First-principles data

| crystal | case | method | remark | ⁷¹Ga quadrupole coupling constant (C_Q) [MHz] | quadrupole asymmetry parameter η |
|---|---|---|---|---|---|
| amorphous In-Ga-Zn oxide (In:Ga:Zn = 1:3:2) | Ga atom (bonded to 4 O; 3.67 Å from the defect) at interstitial H (charge +1; as a hydroxyl; nearest metals Zn at 2.4 Å, Ga at 2.4 Å, In at 2.7 Å, Zn at 3.1 Å and In at 3.1 Å) | r2SCAN | such values missed their lab check; a learned potential made the glass | 9.8 | 0.20 |